First-principles data

Calculations on a substitutional Mn impurity at the B site in cubic boron nitride (charge 0, spin 2, about D2d symmetry, nucleus: Mn with 4 N at 1.81 to 1.82 Å, part of the defect and with the most spin) with r2SCAN on HSE06 geometries (remark: transition-metal guests' couplings missed their lab check; the ground state is unsure; the orbital term is left out, and may be large) yield an isotropic hyperfine constant a of ⁵⁵Mn of -50.3 MHz and a ⁵⁵Mn anisotropic hyperfine coupling b (A∥ = a + 2b) of 9.09 MHz.